Calculated properties

1. Gd5Ga3 intermetallic (I4/mcm): DFT (r2SCAN) largest atomic moment 7.34 μB, magnetisation 0.00 T, size of the spin polarisation at Fermi level 0.0 %, lead of parallel spins over the best other order -13 meV per magnetic atom
2. lithium gold arsenide (Li3Au2As2) (R-3m): DFT (r2SCAN) formation energy -0.51 eV/atom
3. lithium nitride (Li11N4) (P-6m2): DFT (r2SCAN) volume 11.7 Å³/atom
4. CaBe2(BO3)2 (P-1): DFT (r2SCAN) calculated least direct gap 6.38 eV
5. Zr5Pb3B (P63/mcm): DFT (r2SCAN) volume 21.3 Å³/atom
6. La2Pd2Cu15 intermetallic (R-3m): DFT (r2SCAN) net magnetic moment 0.00 μB/atom
7. calcium nickel boride (CaNi4B4) (P4_2/nmc): DFT-PBE volume 10.0 Å³/atom
8. Y2PdPb intermetallic (Fm-3m): DFT-PBE formation energy -0.64 eV/atom
9. ScHfNb2CN3 (P3m1): DFT (r2SCAN) density 8.63 g/cm³, energy above competing phases -3 meV/atom, cohesive energy 7.24 eV/atom, states at Fermi level 0.01 per eV per atom
10. potassium bismuth manganese telluride (K2Bi2MnTe5) (Cm): DFT (r2SCAN) net magnetic moment 0.00 μB/atom
11. NO2I (Pmmn): r2SCAN+D4 net magnetic moment 0.00 μB/atom
12. BiAlPoTe4 (I-4): r2SCAN+rVV10 density 6.46 g/cm³, energy above competing phases 80 meV/atom, cohesive energy 2.89 eV/atom
13. thallium silver fluoride (TlAgF6) (R-3): DFT (r2SCAN) density 6.13 g/cm³, energy above competing phases 45 meV/atom, cohesive energy 2.82 eV/atom
14. CuPt-ordered In2SbAs: DFT-PBE net magnetic moment 0.00 μB/atom
15. sodium cadmium antimonide (NaCd4Sb3) (R-3m): DFT (r2SCAN) bulk modulus 32 GPa
16. iron platinum phosphide (Fe4PtP) (P-3m1): DFT (r2SCAN) largest atomic moment 3.00 μB, magnetisation 1.77 T, size of the spin polarisation at Fermi level 7 %, lead of parallel spins over the best other order 125 meV per magnetic atom
17. Sr2EuSbO6 (R-3): DFT (r2SCAN) (remark: the magnetic order is undecided) net magnetic moment 0.60 μB/atom
18. (PH3S)(PH3Se) (P-1): r2SCAN+D4 calculated band gap 2.93 eV
19. barium lutetium gold oxide (Ba3Lu2Au2O5) (I4/mmm): HSE06+D3 net magnetic moment 0.00 μB/atom
20. potassium dysprosium oxide (KDyO2) (R-3m): hybrid DFT (HSE06) (remark: 4f levels left out) calculated band gap 5.53 eV
21. lithium copper zinc silicide (LiCuZnSi) (F-43m): DFT (r2SCAN) formation energy -0.10 eV/atom
22. SrAu2O4 (I41/a): DFT-PBE formation energy -1.10 eV/atom
23. C20Sb3O2F5 (P1): r2SCAN+rVV10 density 3.05 g/cm³, energy above competing phases 37 meV/atom, cohesive energy 6.45 eV/atom
24. CsAuThTe3 (Cmcm): r2SCAN+rVV10 formation energy -1.19 eV/atom